Relaxed structures from a DFT study of these cases:
- solid Cr(C12H20N)2 (C12H20N has SMILES CC(C)(C)c1ccc(C(C)(C)C)[n-]1); molecular crystal
- gaseous Cr(C12H20N)2 (C12H20N has SMILES CC(C)(C)c1ccc(C(C)(C)C)[n-]1)

They can include metastable forms, forms that only their symmetry keeps from distorting, and reference structures, such as a clean host or a free molecule. Many lattices were held, and may come from another functional.

The crystal (Cr(C12H20N)2, net moment 8 μB), relaxed in rev-vdW-DF2 with the lattice free:
{"group": "P-42_1c", "cell": {"a": 8.605, "c": 30.614}, "sites": [["C", "8e", 0.0503, 0.6814, 0.5676], ["C", "8e", 0.0562, 0.7684, 0.4371], ["C", "8e", 0.0686, 0.7288, 0.7217], ["C", "8e", 0.0873, 0.2796, 0.5919], ["C", "8e", 0.0905, 0.8027, 0.1913], ["C", "8e", 0.1059, 0.7061, 0.6407], ["C", "8e", 0.1189, 0.275, 0.3165], ["C", "8e", 0.1282, 0.7529, 0.8913], ["C", "8e", 0.1708, 0.6744, 0.0992], ["C", "8e", 0.1775, 0.2137, 0.0331], ["C", "8e", 0.1871, 0.7244, 0.6843], ["C", "8e", 0.2304, 0.7559, 0.4257], ["Cr", "4d", 0, 0.5, 0.1112], ["H", "8e", 0.0006, 0.3787, 0.723], ["H", "8e", 0.012, 0.6553, 0.449], ["H", "8e", 0.0125, 0.1979, 0.4084], ["H", "8e", 0.0128, 0.1738, 0.7175], ["H", "8e", 0.0178, 0.7053, 0.9038], ["H", "8e", 0.0215, 0.1941, 0.3225], ["H", "8e", 0.0232, 0.2563, 0.1898], ["H", "8e", 0.0363, 0.8561, 0.4628], ["H", "8e", 0.0526, 0.2031, 0.0404], ["H", "8e", 0.0603, 0.6669, 0.5325], ["H", "8e", 0.0918, 0.8947, 0.1663], ["H", "8e", 0.0992, 0.3332, 0.2849], ["H", "8e", 0.101, 0.782, 0.9798], ["H", "8e", 0.1018, 0.8594, 0.2234], ["H", "8e", 0.1118, 0.8772, 0.884], ["H", "8e", 0.1173, 0.3644, 0.3423], ["H", "8e", 0.1295, 0.7428, 0.7532], ["H", "8e", 0.1482, 0.7965, 0.0926], ["H", "8e", 0.1573, 0.6935, 0.8606], ["H", "8e", 0.1922, 0.301, 0.007], ["N", "8e", 0.051, 0.2673, 0.6359]]}

A free molecule (24 C, 1 Cr, 40 H and 2 N atoms, net moment 2 μB), relaxed in rev-vdW-DF2:
67
pbc="F F F"
H 4.408 -1.045 -1.262
H 3.633 -0.532 -2.784
H 4.007 -2.256 -2.511
H 1.228 -1.164 -3.272
H 1.56 -2.88 -2.945
H 0.251 -2.033 -2.063
H 1.417 -2.842 0.156
H 3.121 -2.432 0.428
H 2.679 -3.606 -0.848
H 3.687 2.924 1.602
H 4.027 1.296 2.247
H 3.649 2.638 3.365
H -0.002 2.903 2.42
H 1.331 3.891 1.762
H 1.267 3.537 3.502
H 2.126 -0.114 3.245
H 0.501 0.59 3.403
H 1.845 1.236 4.385
H -4.018 -2.056 1.322
H -3.401 -1.309 2.82
H -3.335 -3.082 2.615
H -0.917 -1.306 3.319
H -0.812 -3.062 3.06
H 0.25 -1.952 2.14
H -0.668 -3.109 -0.041
H -2.419 -3.144 -0.32
H -1.706 -4.123 0.997
H -4.289 1.856 -1.694
H -4.212 0.171 -2.276
H -4.172 1.522 -3.445
H -0.706 2.718 -2.529
H -2.245 3.37 -1.902
H -2.087 2.977 -3.628
H -2.015 -0.761 -3.228
H -0.616 0.318 -3.421
H -2.073 0.572 -4.42
H 1.414 1.17 -2.424
H 1.155 3.016 -0.416
H -1.671 0.875 2.385
H -1.869 2.65 0.307
N 1.949 -0.068 0.643
N -1.868 -0.573 -0.63
C 3.666 -1.328 -2.024
C 1.266 -1.926 -2.478
C 2.38 -2.672 -0.347
C 3.411 2.198 2.383
C 1.075 3.117 2.502
C 1.576 0.825 3.399
C -3.232 -2.117 2.091
C -0.761 -2.084 2.555
C -1.645 -3.163 0.46
C -3.838 1.192 -2.448
C -1.802 2.656 -2.614
C -1.715 0.279 -3.421
C 2.277 -1.545 -1.383
C 1.909 1.843 2.302
C -1.83 -2.007 1.452
C -2.295 1.224 -2.361
C 1.516 0.989 -1.357
C 1.389 1.961 -0.3
C -1.72 0.633 1.326
C -1.833 1.565 0.232
C 1.884 -0.24 -0.722
C 1.673 1.261 0.924
C -1.769 -0.672 0.74
C -1.929 0.771 -0.964
Cr -0.058 0.461 -0.009
